{"compound": "4H-silicon carbide", "space_group": "P6₃mc, hexagonal", "system": "cobalt interstitial defect (Coᵢ), 4H polytype, charge 0, spin 1/2, about Cs symmetry, nucleus: C with 4 Si at 1.88 to 1.89 Å, 4.76 Å from the atom with the most spin, mean of 2 alike", "method": "DD-PBE0 on HSE06 geometries", "remark": "this charge is never the stable one", "A_iso(¹³C) [MHz]": 4.85, "anisotropic ¹³C HFC A_aniso (A∥ = A_iso + 2A_aniso) [MHz]": 1.16, "net unpaired spin inside the atomic Voronoi polyhedron [electrons]": 0.009}